Computed values

When Ta2MnAl3 (R-3m) is calculated with r²SCAN, the electric field gradient Vzz at Ta is 4.38 ×10²¹ V/m², the η of the EFG at Ta is 0.07, the magnitude of the Ta quadrupole coupling constant is 336 MHz, the highest NQR transition frequency for Ta is 72.0 MHz, the electric field gradient Vzz at Mn is -0.32 ×10²¹ V/m² and the η of the EFG at Mn is 0.96.
We ran r²SCAN on Pd6Zn2P (P-62m) and found that its electric field gradient Vzz at Zn is 2.84 ×10²¹ V/m², its η of the EFG at Zn is 0.00, its magnitude of the Zn quadrupole coupling constant is 8.38 MHz, its highest NQR transition frequency for Zn is 2.52 MHz, its electric field gradient Vzz at P is -1.06 ×10²¹ V/m² and its η of the EFG at P is 0.00.
We ran r2SCAN+U on KFe(SO4)2 (C2/m) and found that its electric field gradient Vzz at S is -2.94 ×10²¹ V/m², its η of the EFG at S is 0.20, its magnitude of the S quadrupole coupling constant is 4.94 MHz and its highest NQR transition frequency for S is 2.48 MHz.
When Sr2CaZn2Ge2 (R-3m) is calculated with r2SCAN+rVV10, the electric field gradient Vzz at Ge is -0.46 ×10²¹ V/m², the η of the EFG at Ge is 0.00, the magnitude of the Ge quadrupole coupling constant is 2.18 MHz and the highest NQR transition frequency for Ge is 0.363 MHz.
When AgAlP2S6 (C2) is calculated with r2SCAN+rVV10, the electric field gradient Vzz at P is -0.76 ×10²¹ V/m² and the η of the EFG at P is 0.19.
We ran r²SCAN on La2Co4Ge3Sb (P4mm) and found that its electric field gradient Vzz at Sb is 16.0 ×10²¹ V/m², its η of the EFG at Sb is 0.06, its magnitude of the Sb quadrupole coupling constant is 211 MHz and its highest NQR transition frequency for Sb is 63.2 MHz.
We ran r²SCAN on Li2SiAs2 (Ibam) and found that its electric field gradient Vzz at As is -16.2 ×10²¹ V/m², its η of the EFG at As is 0.96, its magnitude of the As quadrupole coupling constant is 122 MHz and its highest NQR transition frequency for As is 69.7 MHz.
We ran r²SCAN on CrFe2Pt8 (C2/m) and found that its electric field gradient Vzz at Cr is 1.00 ×10²¹ V/m², its η of the EFG at Cr is 0.25, its magnitude of the Cr quadrupole coupling constant is 3.64 MHz, its highest NQR transition frequency for Cr is 1.84 MHz, its electric field gradient Vzz at Fe is -1.29 ×10²¹ V/m² and its η of the EFG at Fe is 0.61.